Calculated properties

h-BN (P63/mmc), interstitial Mg
functional: r2SCAN+rVV10
remark: a lower state may be missing
unpaired electrons (charge +2): 0.0
unpaired electrons (charge +1): 1
local moment on the Mg atom (charge +1, in its PAW sphere): 0.09 μB

ordered Hf0.5Zr0.5O2 (Cmmm, orthorhombic), Zr-site Zn
functional: r2SCAN
unpaired electrons (charge +3): 1
unpaired electrons (charge +2): 0.0
unpaired electrons (charge -1): 1
unpaired electrons (charge -2): 0.0
local moment on the Zn atom (charge +3, in its PAW sphere): 0.01 μB